Calculated properties

Compound  Space group  Method  Result  expt.
C14 Laves phase TiCr₂  -  r²SCAN  total magnetic moment per atom 0.00 μB/atom  -
hexagonal Laves phase TaFe₂  -  r²SCAN  local spin moment on Ta 0.27 μ_B; local spin moment on Fe 2.55 μ_B  -
SmAlO3  Pnma  vdW-DF2  ΔE_f -3.60 eV per atom  formation enthalpy = -1790 kJ/mol (perovskite, 298 K)
sulvanite Cu₃NbSe₄  P4̄3m  r²SCAN  ΔE_f -0.61 eV per atom  -